Calculated properties

| Formula | Symmetry | System | Method | Remark | Result |
|---|---|---|---|---|---|
| MoW2TeS2Se3 | - | two-dimensional crystal | GGA-PBE | doubtful | CBM depth below vacuum 3.9 eV |
| rocksalt TaC | - | (001) slab, 9.0 Å film | optB88-vdW | - | N(E) within ~0.2 eV of EF 0.318 states/eV per atom |
| MgIn2TiN4 | P-6m2 | Cd substituting for In, 1 in 8 | GGA-PBEsol | - | substitutional energy 1.5 eV |
| rhombohedral NbTaLi2O6 | R3 | neutral missing Li atom (v(Li)) (site 1 of 2), 40-atom cell | PW91 | - | net spin magnetisation per cell 0.998 μB; maximum site-projected spin moment 0.087 μB |
| monoclinic In2Al2P3Bi | Pm | - | r²SCAN | - | unit-cell edge length a 5.910 Å; lattice constant b 4.170 Å; unit-cell parameter c 8.314 Å |
| NbWCN | P3m1 | (11-20) surface, 7.4 Å film | GGA-PBE | - | surface energy γ 3.2 J/m² |
| Sr4Hf3ZrO12 | P4/m | - | r²SCAN | doubtful: it includes the strain energy of another functional's geometry | formation energy -3.7 eV per atom |
| tetragonal Pt2YSi2 | P4/nmm | neutral missing Si atom (v(Si)) (4-fold site), 30-atom cell, from the pure elements | GGA-PBEsol | - | ΔEf 1.6 eV |
| trigonal ZrS2 | P-3m1 | two-dimensional crystal, 5 layers | LDA | - | CBM depth below vacuum 5.7 eV |
| trigonal SnHf2S6 | P-3m1 | - | GGA-PBE | - | computed max. energy gap near EF 1.052 eV; computed electronic gap between occupied and empty levels 1.052 eV |
| tetragonal Zr2HfN3 | I4/mmm | - | r²SCAN | - | N(E) within ~0.4 eV of EF 0.294 states/eV per atom |
| InGa2Sb3 | Imm2 | (100) surface, 8.8 Å film | PET-MAD-S 1.6+D3(BJ) (machine-learned potential) | - | surface energy γ 0.6 J/m² |